IGZO (InGaZnO4) [P2/m, No. 10], pair made of a fluorine substitutional on oxygen and a lithium substitutional on zinc, Ga and Zn ordered in rows, charge +1, spin 1/2, on the O site with 3 In and 1 Zn at a mean 2.12 Å, about Cs symmetry, nucleus: Zn with 4 O at 1.93 to 1.98 Å, 2.53 Å from the atom with the most spin | PBEsol on HSE06 geometries | eQV_zz/h (⁶⁷Zn) -7.02 MHz | site spin magnetisation (Voronoi-cell integration) 0.032 electrons
wurtzite ZnO [P63mc], Cu on Zn's site next to a vacancy of Zn, charge 0, spin 3/2, about C1 symmetry, nucleus: Zn with 4 O at 1.94 to 2.01 Å, 3.18 Å from the atom with the most spin | DFT-HSE06 (remark: sensitive to the k-mesh) | eQV_zz/h (⁶⁷Zn) 16.5 MHz | asymmetry parameter η 0.22 | site spin magnetisation (Voronoi-cell integration) 0.009 electrons | s-projected spin magnetization within the atom's PAW sphere -0.005 electrons | p-projected spin magnetization within the atom's PAW sphere -0.005 electrons | atomic d spin population ρd (PAW sphere) 0.020 electrons